Simulation summary

formula; symmetry; functional; result
TiAlC2; P4/mmm, tetragonal; PBEsol; "elastic constant C13 129.1 GPa; elastic constant C33 387.1 GPa; elastic constant C44 85.69 GPa; Poisson's ratio (Voigt–Reuss–Hill average) 0.283; vL (polycrystal) 9.518 km s⁻¹; vt (polycrystal) 5.238 km s⁻¹"
YScAlN3; P3m1, trigonal; r2SCAN; "elastic constant C13 92.90 GPa; elastic constant C33 449.2 GPa; elastic constant C44 125.8 GPa; Poisson's ratio (Voigt–Reuss–Hill average) 0.254; vL (polycrystal) 8.613 km s⁻¹; vt (polycrystal) 4.944 km s⁻¹"
NiZnSn2; P-3m1; PBEsol; "elastic constant C13 53.58 GPa; elastic constant C33 160.9 GPa; elastic constant C44 47.64 GPa; Poisson's ratio (Voigt–Reuss–Hill average) 0.303; vL (polycrystal) 4.192 km s⁻¹; vt (polycrystal) 2.229 km s⁻¹"
Al3PAs2; P3m1, trigonal; PBEsol; "elastic constant C13 40.75 GPa; elastic constant C33 149.1 GPa; elastic constant C44 36.47 GPa; Poisson's ratio (Voigt–Reuss–Hill average) 0.271; estimated Vickers hardness (empirical correlation) 6.261 GPa; vL (polycrystal) 6.346 km s⁻¹"
HfTaC2; P4/mmm; r2SCAN; "elastic constant C13 127.8 GPa; elastic constant C33 641.7 GPa; elastic constant C44 201.2 GPa; Poisson's ratio (Voigt–Reuss–Hill average) 0.204; vL (polycrystal) 6.587 km s⁻¹; vt (polycrystal) 4.019 km s⁻¹"
Cd4Mg2SeS5; P3m1, trigonal; PBEsol; "elastic constant C13 40.88 GPa; elastic constant C33 92.76 GPa; elastic constant C44 14.98 GPa; Poisson's ratio (Voigt–Reuss–Hill average) 0.365; vL (polycrystal) 4.413 km s⁻¹; vt (polycrystal) 2.036 km s⁻¹"
ordered Ge1.5Si1.5N4; R-3m, rhombohedral; PBEsol; "elastic constant C13 91.01 GPa; elastic constant C33 628.5 GPa; elastic constant C44 184.0 GPa"
AuAlS2; P6_3/mmc, hexagonal; PBE; "elastic constant C13 48.02 GPa; elastic constant C33 314.0 GPa; elastic constant C44 14.17 GPa; Poisson's ratio (Voigt–Reuss–Hill average) 0.323; vL (polycrystal) 4.457 km s⁻¹; vt (polycrystal) 2.278 km s⁻¹"
epsilon-TiH2; I4/mmm, tetragonal; r2SCAN; "elastic constant C13 128.6 GPa; elastic constant C33 167.5 GPa; elastic constant C44 15.74 GPa; Poisson's ratio (Voigt–Reuss–Hill average) 0.441; vL (polycrystal) 6.701 km s⁻¹; vt (polycrystal) 2.179 km s⁻¹"
InAlO3; R-3c; PBE; "elastic constant C13 83.63 GPa; elastic constant C33 284.3 GPa; elastic constant C44 83.85 GPa; Poisson's ratio (Voigt–Reuss–Hill average) 0.324; vL (polycrystal) 6.718 km s⁻¹; vt (polycrystal) 3.425 km s⁻¹"
Y2CN; R-3m, rhombohedral; PBE; "elastic constant C13 85.10 GPa; elastic constant C33 240.3 GPa; elastic constant C44 85.88 GPa; Poisson's ratio (Voigt–Reuss–Hill average) 0.275; vL (polycrystal) 6.600 km s⁻¹; vt (polycrystal) 3.675 km s⁻¹"
LaTeF; P4/nmm; PBEsol; "elastic constant C13 59.08 GPa; elastic constant C33 98.61 GPa; elastic constant C44 45.72 GPa"